At the LDA on r²SCAN+rVV10 geometries level, a free-standing (111) slab of nonpolar orthorhombic (Pbcn) ZrO₂ with 5 cation layers (indices defined for lattice constants 5.0, 5.6, 5.2 Å, nothing adsorbed) (remark: not checked against measurements) shows a bulk energy of the parent phase with respect to monoclinic P21/c bulk of 198.1 meV per cation.
At the PBEsol on r²SCAN+rVV10 geometries level, a free-standing (001) film of 4 cation layers cut from polar orthorhombic (Pca21) HfO2 (polar axis c, with 2 H2O taken up on each face per 26 Å² cell) (remark: not checked against measurements) shows a bulk energy of the parent phase with respect to monoclinic P21/c bulk of 60.0 meV per cation.